First-principles data

Formula & System & Theory & Remark & Energy of the conduction valley at 0.33 of the way from Γ to Z relative to the band edge (undoped host) [eV] & Change on doping in the energy of the conduction valley at 0.33 of the way from Γ to Z relative to the band edge [eV] \\
\hline
Si3Ge (P-4m2) with Tl on 12.5% of the Ge sites (1.5×10²¹ cm⁻³) & ordered alloy, periodic array of neutral dopants, at the undoped r2SCAN lattice, no spin-orbit coupling & HSE06 on r2SCAN geometries & not checked against measurements & 0.180 & 0.045 \\